Calculated properties

low-density a-InGaZnO₄ (ρ = 4.75 g/cm³), In atom (bonded to 3 O and 1 H; to 4 O without the defect; 1.77 Å from the defect) at an O vacancy holding one H (charge +1; as H on metal; the missing O was bonded to 1 In, 1 Ga and 1 Zn; nearest metals In at 2.0 Å, Zn at 2.0 Å, Ga at 3.4 Å, In at 3.6 Å and Zn at 4.1 Å)
functional: HSE06 on r²SCAN geometries
remark: such values missed their lab check, which had only other elements; a learned potential made the glass
¹¹⁵In quadrupolar coupling constant C_Q: 392 MHz